Simulation summary

Compound & Space group & Case & Functional & Remark & Upper limit of the stable charge-state range [e] \\
\hline
ZrO2 & Pca21 & Ti on Zr's site & DD-RSH-CAM & the carriers may be the host's own; a charge may not be stable; this method missed its lab check & 2 \\
ordered Hf$_{0.5}$Zr$_{0.5}$O$_{2}$ & #4 & Zr-site Ge (GeZr), chemically ordered alloy & r2SCAN with HSE06 band edges & the carriers may be the host's own; a charge may not be stable & 2 \\